DFT results

rev-vdW-DF2 gives the reaction Ru(acac)3* → Ru(acac)2* + acac* on Al-terminated RuAl(100) precovered with 11.2 H per nm² (1.61 nm² cell, acac: acetylacetonate) (remark: this method missed its lab check on clean surfaces' barriers; any barrier to entering the layer is left out) an E_a,app (from the gas-phase reactant) of -4.37 eV.
HSE06 predicts that Fe on Ga's site next to P on N's site in wurtzite GaN (space group P63mc) (charge -1, spin 2, about Cs symmetry, nucleus: P with 3 Ga at 2.20 Å and 1 Fe at 2.25 Å, part of the defect, 2.25 Å from the atom with the most spin) (remark: the isotropic part lacks core polarization) has a ³¹P HFC A_xx (principal value of smallest magnitude) of 52.5 MHz, a median-magnitude eigenvalue of A(³¹P) of 52.7 MHz and a ³¹P HFC A_zz (principal value of largest magnitude) of 64.6 MHz.
HSE06 gives the Ga–C complex (Ga_Al–C_O) in alpha-aluminium oxide (charge +1, spin 1/2, about C1 symmetry, nucleus: O with 4 Al at 1.85 to 2.17 Å, 2.5 Å from the atom with the most spin) (remark: this charge is never the stable one) a Fermi contact hyperfine coupling a_iso of ¹⁷O of -27.8 MHz, an anisotropic part b of the ¹⁷O hyperfine interaction (A∥ = a_iso + 2b) of -9.75 MHz, an e²qQ/h for ¹⁷O of 2.09 MHz, an asymmetry parameter of the electric-field-gradient (EFG) tensor of 0.22, a net unpaired spin inside the atomic Voronoi polyhedron of 0.059 electrons and an integrated s spin density inside the atomic PAW sphere of 0.004 electrons.
DD-r2SCAN gives the H–Pt complex (H_i–Pt_Si) in silicon (Si) (ground-state structure at each charge state q) an Ω_rel for q = +1 with E_F at the valence-band maximum of 1.1 Å3, a relaxation volume ΔV_rel of the +1 charge state, Fermi energy at the conduction band edge of -1.6 Å3, a minimum dE_f/dε over defect orientations for biaxial tensile strain in the (001) plane, q = +1, E_F at the VBM of -88 meV/%, a maximum dE_f/dε over defect orientations for biaxial tensile strain in the (001) plane, q = +1, E_F at the VBM of 31 meV/%, a strain derivative of the defect formation energy for uniaxial stress along [110] (tensile strain positive), charge state +1, E_F at the VBM, minimum over defect orientations of -112 meV/% and a max. dE_f/dε over orientations (uniaxial stress ∥ [110], tensile ε > 0, q = +1, E_F = E_VBM) of 30 meV/%.
HSE06 on r2SCAN geometries gives a Zn atom (with a share of the trapped electrons; neighbours O at 1.89, 1.94 and 2.10 Å; nearest metal Zn at 2.44 Å; 2.51 Å from the defect) at interstitial H (charge -1; as a hydroxyl; nearest metals Zn at 2.5 Å, Ga at 2.7 Å, Zn at 2.7 Å, In at 2.9 Å and In at 2.9 Å) in amorphous In-Ga-Zn-O (In:Ga:Zn = 2:1:3) (remark: such values missed their lab check; a learned potential made the glass; it may ionize in a larger cell; metals trap two of the electrons, and in HSE06 such forms are almost never as stable as charge +1; includes a lasting rearrangement of the glass) an electric quadrupole interaction constant C_Q(⁶⁷Zn) of 22.1 MHz and an EFG tensor asymmetry of 0.46.
HSE06 on r2SCAN geometries predicts that an O atom (bonded to 3 In; 3.83 Å from the defect) at interstitial H (charge -1; as H on metal; nearest metals Ga at 1.6 Å, In at 2.1 Å, In at 2.6 Å, In at 3.2 Å and In at 3.5 Å) in indium gallium oxide (amorphous, 2 In per 1 Ga) (remark: such values missed their lab check; a learned potential made the glass; usually not the lowest form at this charge) has a ¹⁷O QCC (C_Q) of 4.93 MHz.
r²SCAN gives a freestanding (0001) thin film (t = 2.4 nm) of tantalum disilicide (TaSi2) (space group P6_222, no. 180) (conduction along [10-10] at 300 K, 11 atomic planes thick) (remark: not checked against measurements) a ballistic conductance normalised to width of 11.8 G₀/nm, a ballistic conductance normalised to cross-sectional area of 0.381 ×10¹⁵ S/m², a specific ballistic conductance (G/A) divided by its bulk value of 1.07 and a CRTA conductivity divided by the bulk value at identical τ of 0.736.
RPBE at r2SCAN's lattice gives the H–vacancy complex (H_i–Vac_Y) in cubic yttrium(III) oxide (charge -2, C1 symmetry, local vibrational mode: the 3rd highest of 3 found about its light atoms, a bend or wag of H across its bond to O) (remark: its lab check passed, but had no case like this) a harmonic frequency of 657 1/cm.
ωB97M-V/SMD//B3LYP-D4 gives the intermediate in the aqueous cleavage of the Sn-O bond of Sn(CH3)(OH)2-OSn(OH)2CH3 (a cluster model of a tin-oxo resist) by H3PO4 (3 further explicit waters, etchant at 1 mol/L, a path on which the metal first binds the new group; at this point: with the bond whole and a new group other than water on the metal) a Sn-O WBO (bond to leaving group) of 0.41, an IAO charge on the central Sn atom of 1.83 e and a charge of the departing O atom in the intrinsic atomic orbital basis of -0.84 e.
PBEsol on HSE06 geometries predicts that the F–Sc complex (F_i–Sc_Si) in 4H-silicon carbide (4H polytype, charge -1, spin 1/2, on the quasi-cubic site of Si, about C1 symmetry, nucleus: Sc with 1 F at 2.11 Å and 4 C at 2.11 to 2.26 Å, part of the defect, 2.26 Å from the atom with the most spin) (remark: this charge is never the stable one) has a net unpaired spin inside the atomic Voronoi polyhedron of 0.097 electrons.
r2SCAN+SOC predicts that CaAg2 (space group Imma, no. 74) (remark: not checked against measurements) has a G/A (ballistic) across (001) of 0.473 ×10¹⁵ S/m², a G/A (ballistic) across (100) of 0.544 ×10¹⁵ S/m², a G/A (ballistic) across (010) of 0.410 ×10¹⁵ S/m², a G/A (ballistic) across (110) of 0.538 ×10¹⁵ S/m², a G/A (ballistic) across (101) of 0.537 ×10¹⁵ S/m² and a G/A (ballistic) across (011) of 0.440 ×10¹⁵ S/m².
one-shot HSE06 on r2SCAN+rVV10 orbitals and geometries gives a free-standing (112) film of 8 cation layers cut from tetragonal (P42/nmc) HfO2 (indexed on a 3.6 × 3.6 × 5.2 Å cell, with 1 NH3 taken up on each face per 36 Å² cell) (remark: not checked against measurements; it may have no barrier to the lower form; sensitive to the arrangement of H; only metastable; the k-mesh can miss a band edge) an ionization energy of the surface with the higher vacuum level of 6.73 eV, a surface ionization potential on the side where the vacuum level lies lower of 6.65 eV, an E_EA on the high-vacuum-level side of the film of 1.75 eV and an electron affinity of the surface with the lower vacuum level of 1.67 eV.
r²SCAN predicts that an O atom (bonded to 2 In and 1 Ga; to 2 In and 2 Ga without the defect; 3.73 Å from the defect) at interstitial H (charge -1; as a hydroxyl; nearest metals Ga at 2.3 Å, Ga at 2.5 Å, In at 2.6 Å, In at 3.1 Å and In at 3.2 Å) in amorphous In-Ga-Zn-O (In:Ga:Zn = 3:2:1) (remark: not checked against measurements; a learned potential made the glass; metals trap two of the electrons, and in HSE06 such forms are almost never as stable as charge +1; includes a lasting rearrangement of the glass; without the cell's charged background, about 0.2 eV higher per unit of positive charge; with the core hole its sign may differ) has an O 1s binding energy shift in the initial-state approximation, relative to the O mean in the pristine film of -0.36 eV and an initial-state oxygen 1s core-electron binding energy minus that of the same atom without the defect of -0.16 eV.
rev-vdW-DF2 predicts that the reaction HMe-amd* → Me-amd* + H* on Al-terminated NiAl(100) (HMe-amd: N,N'-dimethylacetamidine, Me-amd: N,N'-dimethylacetamidinate) (remark: not checked against measurements) has a ΔE of reaction with adsorbates at infinite separation of -0.28 eV.
HSE06 gives an O vacancy with added S near the interface of amorphous HfO2 on amorphous In2O3 (2.4 Å into the amorphous In2O3 from interface 1) (remark: one site in one model; its depth differs with its charge) a total spin magnetization in charge state 0 of 0.00 μB, a minimum bond length at the S atom (S–In bond), charge state 0 of 2.460 angstrom and an IAO atomic charge of S for the defect in charge state 0 of -0.35 e.
r2SCAN+rVV10 predicts that polar orthorhombic ZrO2 (space group Pca2_1) with 6.25% of the cations replaced by Sc and 3.12% of the anions replaced by Cl (zero stress, one Zr30Sc2O62Cl2 special quasirandom structure (SQS)) has a density ρ of 5.869 g/cc and an effective polar phonon frequency ω_eff of 296 1/cm.
rev-vdW-DF2 predicts that H2O(ads) on Rh(211) at a preadsorbed hfac coverage of 1.7 nm⁻² (1.78 nm² cell, hfac: hexafluoroacetylacetonate) (remark: this method missed its lab check on clean surfaces; the layer rearranges into a lower form than its reference; the search may have missed a lower arrangement of the layer) has an E_ads (negative if bound) of -1.06 eV.
transition-state theory on HSE06-D3(BJ) on r2SCAN+rVV10 geometries gives one O atom on free-standing graphene with a single C vacancy whose 3 rim atoms are replaced by N (remark: not checked against measurements; bonds of the sheet break open; rough, by a factor of ten or more; no tunnelling) a decimal logarithm of the 25 °C crossing rate in s⁻¹ over the through-sheet barrier from the as-landed state of -29.8 and a decimal logarithm of the 400 °C crossing rate in s⁻¹ over the through-sheet barrier from the as-landed state of -6.2.
LAK on r2SCAN geometries predicts that an O atom (bonded to 3 Ga and 1 Zn; 3.81 Å from the defect) at an O vacancy holding two H (charge +2; as one H on metal and a hydroxyl; the missing O was bonded to 2 Ga and 2 Zn; nearest metals Ga at 1.7 Å, Ga at 2.3 Å, Zn at 2.4 Å, Zn at 2.5 Å and Ga at 3.5 Å) in amorphous Ga-Zn oxide (Ga:Zn = 2:1) (remark: such values missed their lab check; a learned potential made the glass) has a ¹⁷O QCC (C_Q) of 3.74 MHz.
optB86b-vdW on r2SCAN geometries predicts that Cd in an interstitial position (Cd_i) in TiTaN2 (space group I4_1/amd, no. 141) (alloy with an ordered atomic arrangement) (remark: not checked against measurements; it pushes an atom of Ta off its site) has an E_sol(Cd) vs. bulk Cd of 12.14 eV.
HSE06 on r2SCAN geometries predicts that an O atom (bonded to 1 Ga and 3 Zn; 3.32 Å from the defect) at an O vacancy holding one H (charge -1; as H on metal; the missing O was bonded to 2 Ga and 1 Zn; nearest metals Zn at 1.7 Å, Ga at 1.9 Å, Zn at 2.5 Å, Zn at 3.0 Å and Ga at 3.1 Å) in gallium zinc oxide (amorphous, 1 Ga per 1 Zn) (remark: such values missed their lab check; a learned potential made the glass; metals trap two of the electrons; includes a lasting rearrangement of the glass) has a ¹⁷O QCC (C_Q) of 3.45 MHz.
HSE06 predicts that the N–Li complex (N_Se–Li_Zn) in zinc(II) selenide (ZnSe) (ground-state structure at each charge state q) (remark: the pair may not be bound; not checked against measurements) has a lowest principal value of the elastic dipole tensor for q = -2, E_F = E_VBM (positive = expansive) of -10.7 eV, an intermediate principal component of the defect elastic dipole in charge state -2, Fermi energy at the valence-band maximum, positive for a defect that expands the host of -10.7 eV and a largest principal value of the elastic dipole tensor in charge state -2 with the Fermi level at the VBM (positive for lattice expansion) of -9.2 eV.
r²SCAN gives an O atom (bonded to 1 In, 2 Ga and 1 Zn; 3.43 Å from the defect) at interstitial H (charge +1; as a hydroxyl; nearest metals Ga at 2.3 Å, In at 2.6 Å, Ga at 2.8 Å, Ga at 2.8 Å and Ga at 2.9 Å) in amorphous In-Ga-Zn-O (In:Ga:Zn = 1:2:1) (remark: not checked against measurements; a learned potential made the glass; without the cell's charged background, about 0.2 eV higher per unit of positive charge; with the core hole its sign may differ) an O 1s binding energy shift in the initial-state approximation, relative to the O mean in the pristine film of 0.92 eV and an initial-state oxygen 1s core-electron binding energy minus that of the same atom without the defect of 0.22 eV.
HSE06 gives Hg on Ge's site in rutile GeO2 (space group P42/mnm) (charge 0, spin 1, about D2h symmetry, nucleus: O with 2 Ge at 1.84 Å and 1 Hg at 2.06 Å, 2.06 Å from the atom with the most spin, mean of 2 alike) a Fermi contact hyperfine coupling a_iso of ¹⁷O of -47.3 MHz, an anisotropic part b of the ¹⁷O hyperfine interaction (A∥ = a_iso + 2b) of -16.7 MHz, an e²qQ/h for ¹⁷O of 9.23 MHz, an asymmetry parameter of the electric-field-gradient (EFG) tensor of 0.27, a net unpaired spin inside the atomic Voronoi polyhedron of 0.187 electrons and an integrated s spin density inside the atomic PAW sphere of 0.012 electrons.